DFT results

PBEsol run on Pb3MgSe2Te2 [R3m], (10-10) plane strained biaxially by +1% finished: theoretical band gap = 0.3 eV
HSE06 run on Rb2NaLiTe2 [P-4m2] finished: theoretical band gap = 3.0 eV
GFN1-xTB (tight binding) run on Si2Ge3C [Imm2], (001) plane strained biaxially by +1% finished: theoretical band gap = 0.0 eV
PBEsol run on ZrCoZn [Imma] finished: density = 8.248 g/cm³, mean distance to the nearest neighbour = 2.565 Å, lattice constant a = 5.021 Å, lattice constant b = 5.087 Å, lattice constant c = 6.796 Å, mean distance from the Zr site to its 16 nearest neighbours = 2.949 Å